DFT results

[r2SCAN+SOC] ZnBeSe2 [P-4m2], holes: Seebeck coefficient α for a doping density of 1e+18/cm³ at 600 K = 573 μV/K, Seebeck coefficient α for a doping density of 1e+19/cm³ at 600 K = 379 μV/K, Seebeck coefficient α for a doping density of 1e+20/cm³ at 600 K = 210 μV/K, Seebeck coefficient α for a doping density of 1e+21/cm³ at 600 K = 88 μV/K